TiMo4 [R-3m], (0001) surface, 13.6 Å film by HSE06 -> WF 3.95 eV
YIrGe [Pnma], (010) surface, 6.4 Å film by HSE06 -> WF 3.92 eV
Cu2 Pd1 Sc2, (110)-oriented film, about 12 Å thick, orientation given in the ordered crystal's axes, with nickel in place of the outermost copper by HSE12 -> WF 3.45 eV
Ba2In3Bi2, (100) film, about 12 Å thick (on the ordered crystal's own axes), with Sb for the outermost Bi by LDA -> WF 3.56 eV
purple plague (AuAl2) [Fm-3m], (311) surface, 12.7 Å film by vdW-DF2 -> WF 4.84 eV
Co2 Ni4 Zr1, (101)-oriented film, about 11 Å thick, orientation given in the ordered crystal's axes, with platinum in place of the outermost nickel by PBEsol -> WF 5.28 eV
(100)-oriented tetragonal Ba1 In1 P1 surface [P4/nmm, No. 129], t_film = 11.3 Å by PBEsol -> WF 3.33 eV
MoRu2Ni, (100) film, about 8 Å thick ({11-20} on the underlying hexagonal axes), with Pt for the outermost Ni by r2SCAN -> WF 4.57 eV
(100)-oriented orthorhombic Pt1 Rb2 Te2 surface [Immm, No. 71], t_film = 4.0 Å by PBEsol (remark: doubtful) -> WF 3.34 eV
(11-20)-oriented rhombohedral Al1 Cu6 surface [R-3m, No. 166], t_film = 6.5 Å by PBEsol -> WF 4.42 eV
(010)-oriented orthorhombic Co3 Ge3 Ti2 W1 surface [Amm2, No. 38], t_film = 5.2 Å by HSE06 (remark: doubtful) -> WF 3.91 eV
(11-20)-oriented rhombohedral C4 Ta3 Ti1 surface [R-3m, No. 166], t_film = 7.8 Å by PBEsol -> WF 4.00 eV